potassium calcium zirconium selenide (K$_2$CaZrSe$_4$) in C2/c by r2SCAN+rVV10 → atomic volume 27.5 Å³ per atom
intermetallic MnSn in P6$_3$/mmc by r2SCAN (remark: the magnetic order is undecided) → largest atomic magnetic moment 3.61 Bohr magnetons, saturation magnetisation μ_0M_s 0.91 T, abs((N_↑ − N_↓)/(N_↑ + N_↓)) at E$_F$ 4 %, FM stabilisation energy against the most favourable competing order 0.0 meV per magnetic atom
MgCoGe in Pnma by r2SCAN → volumetric mass density 5.91 g/cc, formation energy ΔE$_{cp}$ relative to the most competing phases 22 meV/atom, cohesive energy 3.63 eV atom⁻¹, N(E$_F$) 0.58 per eV per atom
TiFeSi in P-62m by r2SCAN → K$_0$ 158 GPa
KMgBr3 in Pnma by PBE → volumetric mass density 3.35 g/cc, cohesive energy 2.91 eV atom⁻¹
barium silver tin antimonide (BaAg$_4$Sn$_2$Sb$_2$) in I4/mmm by r2SCAN+rVV10 → magnetic moment per atom 0.00 μ_B/atom
potassium aluminum telluride (KAlTe$_2$) in I4/mcm by PBE → enthalpy of formation -0.79 eV atom⁻¹
MnCo$_4$B$_2$P in I4/mcm by r2SCAN (remark: the magnetic order is undecided) → largest atomic magnetic moment 2.86 Bohr magnetons, saturation magnetisation μ_0M_s 1.02 T, abs((N_↑ − N_↓)/(N_↑ + N_↓)) at E$_F$ 3 %, FM stabilisation energy against the most favourable competing order 0.0 meV per magnetic atom